1. SiH2I2 on the Co/Si-terminated CoSi(100) surface at an initial Si adatom coverage of 13.7 nm⁻², A = 1.17 nm²: rev-vdW-DF2 longest I-Si bond length within the adsorbate 2.47 Å, Si-H bond length within the adsorbate 1.49 Å